DFT results

r2SCAN+rVV10//rev-vdW-DF2 gives HI* → H* + I* on CH2CHCH2-precovered Rh(111) (3.0 CH2CHCH2/nm²) (1.01 nm² cell) (remark: not checked against measurements; an adsorbed state may be short-lived; the slab's lower magnetic state isn't used) a reaction energy at infinite separation of the adsorbed species of -2.30 eV.